Computed values

Formula & Symmetry & Case & Functional & Surface energy per unit area [J/m^2] \\
\hline
CaNi4In & F-43m & (100) surface, another cut & DFT (r2SCAN) & 1.51 \\
(010)-oriented GaI$_2$Na surface & Cmcm & - & r²SCAN+rVV10 & 0.17 \\